First-principles data

compound  space group  case  theory  calculated largest energy gap near the Fermi level [eV]  calculated highest occupied to lowest unoccupied eigenvalue gap [eV]  measured
α-PbO  P4/nmm  Ti substituting for Pb, 1 in 16  rVV10  1.465  0.000  undoped PbO (α-PbO litharge, tetragonal, P4/nmm): band gap = 1.92 eV